Computed values

Within rev-vdW-DF2, SiH$_{3}$CH$_{3}$ adspecies on the Si termination of NiSi$_{2}$(111) (remark: this method missed its lab check) is found to have an E$_{ad}$ (negative = bound) of -0.28 eV and a reaction energy to form it from the gases CH$_{4}$, SiH$_{4}$ and H$_{2}$ of -0.03 eV.
Within HSE06-D3//r2SCAN+rVV10, SiCl$_{2}$ on mono-Cl-terminated Si(100)-(2×1), both dimer atoms carrying one Cl each (undissociated, 0.85 molecules/nm²) (remark: not checked against measurements; at best metastable, as a reacted form is lower in r2SCAN+rVV10) is found to have an energy of adsorption, negative when adsorption is favorable of -0.37 eV.